Q: What does r²SCAN+U give for Zn5O2(AsO4)2 (space group P-1) (no spin)?
A: The ρ is 5.25 g/cc.

Q: What does r²SCANh give for W23TcN48 (space group C222)?
A: The ρ is 5.61 g/cc and the energy above the convex hull of competing phases is 217 meV atom⁻¹.